DFT results

Compound	Space group	System	Theory	Remark	Computed band gap [eV]	expt.
MnIr2Ni6	P-1	(001) surface, 5.4 Å film	r²SCAN	not the ground state	0.00	-
rhombohedral ordered Mg0.5Hg0.5I	R-3m, rhombohedral	(11-20) surface plane, 6.1 Å film	HSE	-	3.91	-
rhombohedral BaMgAuZn	R3m, rhombohedral	(11-20) surface plane, 4.7 Å film	mBEEF	-	0.00	-
NdO2	C2/m	-	GGA-PBEsol	-	0.00	-
rock-salt HfB	-	-	HSE	-	0.00	band gap = 0 eV (cubic, a metal, no gap)
Y3Au4Ga2	C2/m	(010) surface, 6.8 Å film	HSE	-	0.00	-
Cu7Zn2	-	(10-10) film, about 12 Å thick, with Ag for the outermost Cu	HSE	-	0.00	-
MgHgO2	R-3m	-	WC	-	1.91	-